compound  space group  system  method  computed band gap E<sub>g</sub> [eV]  expt.
MgZnO<sub>2</sub>  P3m1, No. 156  -4.5% equibiaxial strain in (0001)  GW (G₀W₀@PBE)  3.55  Mg0.5Zn0.5O (alloy): band gap 4.5 eV (film)
GeSi<sub>3</sub>  P3m1, No. 156  (0001)-plane biaxial strain: +3%, cell clamped out of plane  GW (G₀W₀@PBE)  0.70  -
ZrCl4  P2/c  +1.2% uniaxial strain along [100]  DFT (LDA)  3.31  -
Sr<sub>3</sub>Ti<sub>2</sub>SnO<sub>9</sub>  P4/mmm, No. 123  -  PBE0  3.95  -
KMgP  P4/nmm, No. 129  -  r2SCAN0  3.63  -
VSnS<sub>4</sub>  P3m1, No. 156  -2.25% equibiaxial strain in (0001)  LDA (VWN)  0.00  -
TiSnS<sub>4</sub>  P-3m1, No. 164  -  HSEsol  1.02  -
Sn2CTe6  C222  at 1 GPa  PBE+rVV10L  0.00  -
ZrTiSn<sub>2</sub>Se<sub>8</sub>  P2/m, No. 10  -  vdW-DF-cx  0.00  -
ZrTiSi<sub>2</sub>  P2<sub>1</sub>/m, No. 11  -  SCAN  0.00  -
InGa<sub>2</sub>BN<sub>4</sub>  P3m1, No. 156  at p = 4 GPa  PBE0@PBE  2.78  -
In2GaAlN4  P3m1  -  MS2  0.42  -
SiBr4  P21/c  at 0.5 GPa  rev-vdW-DF2  3.77  -
Al<sub>2</sub>SeS  P-6m2, No. 187  -  GW (G₀W₀@PBEsol)  2.16  -
CuP2SbSe6  P-31c  -0.8% biaxial strain in the (11-20) plane  PBE+D3(BJ)  0.52  -
In<sub>5</sub>GaP<sub>6</sub>  Cm, No. 8  -  DFT-PBE  0.53  -